Computed values

| compound | space group | case | method | remark | formation energy [eV] |
|---|---|---|---|---|---|
| KBaCoH₆ | F4̄3m | neutral V_H, 36-atom cell, from the pure elements | PET-OMat-S (machine-learned potential) | - | 1.3 |
| Ca₂NiAuN | P4/mmm | neutral V_Ca, 30-atom cell, from the pure elements | r²SCAN | - | 2.9 |
| NaAgIn₂Te₄ | I4̄ | neutral Ag_In (site 2 of 2), 32-atom cell, from the pure elements | r²SCAN | - | 2.3 |
| Nb₆RuAu | Pm3̄ | neutral V_Ru, 32-atom cell, from the pure elements | PBEsol | - | 4.4 |
| LaIr₂Ge₂ | P4/nmm | neutral V_Ge (5-fold site), 30-atom cell, from the pure elements | HSE06 | doubtful: it includes the strain energy of another functional's geometry | 3.9 |
| Cd₄ZnSSe₄ | R3m | neutral V_Cd (site 4 of 4), 30-atom cell, from the pure elements | HSE06 | doubtful: it includes the strain energy of another functional's geometry | 4.7 |
| GaAl2AsSb2 | Cm | neutral Ga-on-As antisite, 36-atom cell, from the pure elements | HSE06 | doubtful: it includes the strain energy of another functional's geometry | 2.9 |
| Sc₃Ru₃Ge₂Si | P6̄2m | neutral Sc_Ru, 27-atom cell, from the pure elements | rev-vdW-DF2 | doubtful: it includes the strain energy of another functional's geometry | 1.2 |